Calculated properties

r²SCAN run on Ca2AgZn4Ge3 (P-4m2) finished: position of the reflectivity dip = 570 nm, minimum reflectance of the dip = 45 %
r²SCAN run on CaY3S4 (#139) finished: position of the reflectivity dip = 420 nm, minimum reflectance of the dip = 3 %
r²SCAN run on Ba3Mg2 (P-3m1) finished: position of the reflectivity dip = 630 nm, minimum reflectance of the dip = 41 %
r²SCAN run on Sr2Pt3Ga4Sn (#115) finished: position of the reflectivity dip = 720 nm, minimum reflectance of the dip = 57 %